At the MACE-MPA-0 (machine-learned potential) level, Fe_Al in Al1 Mo1 N2 Ta2 (space group P4/nmm) (1 in 8) (remark: doubtful) shows a substitutional energy of -0.89 eV.
According to MS-B86bl, Cu_Ni in Ir4 Ni1 (space group R-3m) (1 in 7) (remark: doubtful: it includes the strain energy of another functional's geometry) has a substitutional energy of 0.13 eV.
At the DFT-r2SCAN level, Ag1 Cl6 Cs1 Sn1 (11-20) (space group P312) (10.2 Å film) shows an ionisation energy of 6.57 eV.
According to vdW-DF2, neutral vanadium on the Li site in Ba1 Li2 Mn1 O8 V2 (space group P-3) (42-atom cell) has a total spin magnetic moment of the cell of 19 μB and a largest on-site spin moment of 4.398 μB.